First-principles data

compound & space group & system & functional & result \\
\hline
lithium aluminum disulfide (LiAlS$_2$) & I$\bar{4}$2d & - & r²SCAN & high-frequency dielectric constant ε$_∞$ 4.00; frequency of the lowest Γ-point optical mode 139 cm⁻¹; maximum zone-center phonon frequency with LO-TO splitting 523 cm⁻¹; mean infrared-active phonon frequency 360 cm⁻¹ \\
Ti$_2$CO$_2$ & R$\bar{3}$m & temperature: 600 & scattering in proportion to the density of states in r2SCAN with spin-orbit coupling & undoped Seebeck coefficient at 600 K (scattering rate proportional to the DOS) 422 μV/K \\